First-principles data

fluorinated (001) surface of monoclinic HfO2 with a bridging F coverage of 7.6 nm⁻², surface F atom (bonded to 2 Hf, and to Zr of the adsorbate; 0.1 Å above the adsorbate-free surface's top heavy atom) beside intact adsorbed ZrCl4, at a coverage of 0.95/nm² by r²SCAN+rVV10 (remark: one of several forms of this termination; the surface is metastable, as it has a lower form) → minimum bond distance r_min(F–Hf) 2.17 Å, F-Hf bond length (max) 2.20 Å, surface–adsorbate F–Zr bond length 2.51 Å